Calculated properties

At the r²SCAN level, PtNi3 (I4/mmm) (spins alternating (100) planes) shows a net magnetic moment of 0.0 μB/atom. In experiments on Ni0.75Pt0.25 (alloy), the saturation moment per atom is 0.44 μB.

According to r²SCAN, Al2CuCoIr2Ti2 (P-4m2) (spiral order, spins rotating in 120° steps) has a net magnetic moment of 0.0 μB/atom.

According to HSE06, Ti4FeAl2O (P-3m1) (remark: doubtful: a missing or small moment may come from starting with too little spin, or none) has a net magnetic moment of 0.0 μB/atom.

According to HSE06, Ni2Co7 (P-31m) has a net magnetic moment of 1.8 μB/atom.

According to LDA, Rh6CrY (P4/mmm) (at the lattice parameters of YCrPt6) has a net magnetic moment of 0.0 μB/atom.

At the HSE06 level, Eu2Pt (Fm-3m) shows a net magnetic moment of 4.7 μB/atom.

At the r²SCAN level, ScHfCoZn (P4mm) (spins alternating (100) planes) (remark: doubtful) shows a net magnetic moment of 0.0 μB/atom.

At the r2SCAN0 level, FeTeCl7 (P1) (at 4 GPa) shows a net magnetic moment of 0.6 μB/atom.

According to HSE06, AlMn4W (F-43m) (remark: doubtful) has a net magnetic moment of 2.2 μB/atom.

At the WC level, VTi3O8 (Immm) shows a net magnetic moment of 0.1 μB/atom.

According to PBEsol, FeY6O12 (R-3) has a net magnetic moment of 0.2 μB/atom.

At the PBEsol0 level, TiCdInCl6 (P312) shows a net magnetic moment of 0.1 μB/atom.